Calculated properties

crystal  system  theory  remark  result
clean Cu(111)  reaction C6H9* + H2 → BuCCH + H* at a full inhibitor layer of 1-hexyne (bound by BuCCH → C6H9* + ½ H2; 6.1 per nm²), slab cell with a surface area of 1.48 nm²  rev-vdW-DF2//r²SCAN+rVV10  r2SCAN+rVV10 missed its lab check on layers' densities and losses; a higher saddle may lie on the way; a lower path may exist  E_TS − E(separated reactants) 1.33 eV; largest E_a from a path minimum 1.08 eV
bare (100) face of TiN  reaction [C3H7O]* + MoCl5 → Cl* + [C3H7O]MoCl4 at a full inhibitor layer of isopropanol (bound by iPrOH → C3H7O* + ½ H2; 5.0 per nm²), 10 Pa gas pressure, 1.78 nm² cell  transition-state theory on rev-vdW-DF2//r²SCAN+rVV10  not checked against measurements; each molecule is taken to wait as the bound ion; from a constrained structure, not a true saddle; the adsorbed precursor is ionized, so this holds only at about one per cell; the final products' energy is unknown; with estimated vibrations  log10 of the site-normalised net rate (s⁻¹) at 250 °C, parallel reactions not considered -17.5; log10 of the site-normalised net rate (s⁻¹) at 400 °C, parallel reactions not considered -12.5; log10 of the site-normalised net rate (s⁻¹) at 550 °C, parallel reactions not considered -10.6
clean Ru(0001)  reaction Ru(acac)2(CO)2 → Ru(acac)2(CO)* + CO* (Ru(acac)2(CO)2 = bis(acetylacetonato)dicarbonylruthenium) at a full inhibitor layer of acetylacetone (enol) (bound by Hacac → C5H7O2* + ½ H2; 2.5 per nm²), 10 Pa gas pressure, 1.57 nm² cell  transition-state theory on optB88-vdW//r²SCAN+rVV10  not checked against measurements; a higher saddle may lie on the way; from a constrained structure, not a true saddle; with estimated vibrations  Arrhenius activation energy of the surface reaction starting from the adsorbed state at 250 °C 1.34 eV; log10 of the rate constant from the adsorbed state in s⁻¹ at 250 °C 0.2; log10 of forward reaction events per site per second at 250 °C, disregarding the reverse reaction -6.2
clean W(110)  reaction Hf(MeCp)2Me2 → C14H19Hf* + H* (by C-H scission; Hf(MeCp)2Me2 = dimethylbis(methylcyclopentadienyl)hafnium) at a full inhibitor layer of acetic acid (bound by AcOH → C2H3O2* + ½ H2; 7.4 per nm²), less one molecule per cell,, slab cell with a surface area of 1.48 nm²  optB88-vdW//r²SCAN+rVV10  not checked against measurements  E_TS − E(separated reactants) 2.11 eV; increase in TS energy caused by the inhibitor, relative to the uninhibited surface, each at its best site 3.77 eV
amorphous HfO2 bearing 6.7 fluorine atoms per square nanometer  reaction MoCl5 → MoCl4* + Cl* at a full inhibitor layer of (dimethylamino)trimethylsilane (bound by SiMe3(NMe2) + F* → C2H6N* + SiC3H9F; 2.5 per nm²), slab cell with a surface area of 1.19 nm²  r²SCAN+rVV10  not checked against measurements; a surface atom is drawn up, over an unknown barrier; one patch of a glass that a learned potential made; the slab has a lower form  reaction energy from the separated reactants to the adsorbed products -1.47 eV
amorphous SiO2 with 4.1 OH/nm²  reaction O-H* + Mo(MeCp)(CO)2(NO) → O-Mo(CO)2(NO)* + MeCpH (Mo(MeCp)(CO)2(NO) = dicarbonyl(methylcyclopentadienyl)(nitrosyl)molybdenum) at a full inhibitor layer of acetic acid (bound by AcOH + OH* → C2H3O2* + H2O; 3.4 per nm²), 10 Pa gas pressure, 1.45 nm² cell  transition-state theory on ωB97M-V//r²SCAN+rVV10  not checked against measurements; one patch of a glass that a learned potential made; the slab has a lower form; with estimated vibrations  log10 of the site-normalised net rate (s⁻¹) at 150 °C, parallel reactions not considered -25.9; log10 of the site-normalised net rate (s⁻¹) at 250 °C, parallel reactions not considered -21.2; log10 of the site-normalised net rate (s⁻¹) at 350 °C, parallel reactions not considered -17.9